Calculated properties

With rMS-RPBEl, we obtain for the (100) surface of Mo2RuNi [I4/mmm] (3.8 Å film) a workfunction of 4.17 eV. With r2SCAN+SOC, we obtain for the HfTiNbSn(1 1 0) surface [P4mm, tetragonal] (12.3 Å slab) a workfunction of 4.42 eV. With SCAN+rVV10, we obtain for the Pd4CuAl3(1 1 0) surface [P4/mmm, tetragonal] (10.7 Å slab) a workfunction of 4.90 eV. Calculations on the BaAuIn2Ge(1 0 0) surface [I4mm, tetragonal] (7.0 Å slab) with LDA yield a workfunction of 3.89 eV. With PBEsol, we obtain for the SrIrCoSi2(1 0 0) surface [I-4m2, tetragonal] (6.0 Å slab) a workfunction of 3.85 eV. Calculations on the VPt4(1 0 1) surface [I4/m, tetragonal] (9.8 Å slab) with r2SCAN+SOC yield a workfunction of 5.13 eV. Calculations on the (110) surface of Fr2Ni3Te4 [Fmmm] (5.7 Å film) with r2SCAN yield a workfunction of 2.84 eV. Calculations on the TiAuZn2(1 1 0) surface [F-43m, cubic] (8.8 Å slab) with r2SCAN yield a workfunction of 4.56 eV. With HISS, we obtain for the Pd4Au3Sn2(0 1 0) surface [C2/m, monoclinic] (8.3 Å slab) a workfunction of 4.72 eV. With r2SCAN+D3(BJ)-ATM, we obtain for the TiNb2Mo3(0 1 0) surface [Cmm2, orthorhombic] (9.0 Å slab) a workfunction of 4.56 eV. Calculations on a film with its surfaces parallel to the (111) planes of Hf3Si (with a thickness of about 7 Å) with PBEsol yield a workfunction of 4.21 eV. Calculations on the orthorhombic ruthenium diboride(1 0 0) surface (8.6 Å slab) with r2SCAN+rVV10 yield a workfunction of 5.12 eV. Calculations on the BaPdZn2(0 0 1) surface [Cmcm, orthorhombic] (15.1 Å slab) with PBEsol yield a workfunction of 3.50 eV. Calculations on the TaV2N(0 0 1) surface [C2/m, monoclinic] (8.4 Å slab) with PBEsol yield a workfunction of 3.71 eV. Calculations on the (110) surface of MnPt2Al [P4/mmm] (12.1 Å film) with HSE06 (remark: not the ground state) yield a workfunction of 4.67 eV. With MS1, we obtain for a film with its surfaces parallel to the (10-10) planes of TiCu2 (approx. thickness 7 Å, Ag instead of the outermost Cu) a workfunction of 4.53 eV. Calculations on the Pt3NiAl5(11-20) surface [P3m1, trigonal] (4.1 Å slab) with HSE06 yield a workfunction of 4.63 eV. Calculations on the (101) surface of TaAs2 [I4/mmm] (9.5 Å film) with r2SCAN yield a workfunction of 4.92 eV. Calculations on a film with its surfaces parallel to the (001) planes of LaSn (approx. thickness 13 Å, Eu instead of the outermost La) with HSEsol yield a workfunction of 3.42 eV. With PBEsol, we obtain for the vanadium metal(0 0 1) surface [Im-3m, cubic] (5.9 Å slab) a workfunction of 3.82 eV. When V (Im-3m) is measured, the work function is 4.4 eV. With r2SCAN+SOC, we obtain for the titanium(II) selenide(11-20) surface [P-6m2, hexagonal] (8.4 Å slab) a workfunction of 3.87 eV. Calculations on the C40 chromium disilicide(0001) surface [P6_222, hexagonal] (8.4 Å slab) with LDA yield a workfunction of 4.46 eV. When CrSi2 (P6222) is measured, the work function is 3.9 eV (approximate mid-value of reported values). With PBEsol, we obtain for the RuNi3Cu2(11-20) surface [P3m1, trigonal] (5.1 Å slab) a workfunction of 4.55 eV. With MS0, we obtain for the (11-20) surface of MnFe2Ni [P3m1] (7.3 Å film) a workfunction of 3.85 eV.